Computed values

According to DFT (PBE), CaGaSi3 (space group Fmm2) has a mean interatomic distance between silicon and its 5 nearest neighbouring atoms of 2.596 Å.